Calculated properties

* bare NiSi (010) substrate (Pnma axes, b < a, c), C atom (bonded to 2 C and O, and to Ni of the surface) of intact adsorbed acetylacetone (enol), coverage 0.89 per nm²: RPBE ΔSCF on r²SCAN+rVV10 geometries (remark: not checked against measurements; the thin slab distorts; the surface is metastable, as it has a lower form) core-level C 1s binding-energy shift (relative to C bonded to O and 2 C in gaseous Hacac, 1.31, 1.38 and 1.49 Å from its heavy neighbours, after adding the adsorbate-free surface's work function) -2.00 eV
* one hydrogen atom introduced into the amorphous WN structure, in one cell, at the most stable site, with nearby atoms N 1.03, N 2.32, N 2.38 Å away: r2SCAN (remark: a learned potential made the glass) atoms-in-molecules (AIM) net charge on the H atom 0.43 e, estimated hydrogen partial volume v_H 0.9 Å3, displacement of the most displaced host atom (N) 0.27 Å